DFT results

Formula; Case; Functional; Remark; Average a-axis polar displacement of titanium atoms [angstrom]; Average b-axis polar displacement of titanium atoms [angstrom]; Mean Ti polar displacement ⟨u_c⟩ [angstrom]; Ionic polarisation using formal charges [μC/cm2]
rutile TiO2 with 1 Al for Ti and 1 interstitial H in 8 formula units; lowest arrangement found, (101) film clamped to the lattice of RuO2, space group P1, the ideal rutile cell's axes; GGA-PBEsol; "not checked against measurements; for one orientation of the dopants; undoped rutile TiO2 comes out much too soft; includes local shifts around the defects"; 0.003; 0.030; 0.048; 9.3